DFT results

| Compound | System | Theory | Remark | ¹H A-tensor principal component of least magnitude [MHz] | Middle principal ¹H HFC value by magnitude [MHz] | ¹H principal hyperfine coupling constant (largest in magnitude) [MHz] |
|---|---|---|---|---|---|---|
| zircon-type HfSiO₄ | Hᵢ-La_Hf pair, charge -1, spin 1/2, about C1 symmetry, nucleus: H with 2 Si at 1.87 to 2.05 Å, 4 O at 1.91 to 2.14 Å and 1 La at 2.62 Å, part of the defect and with the most spin | HSE06 | this charge is never the stable one | 1222 | 1224 | 1236 |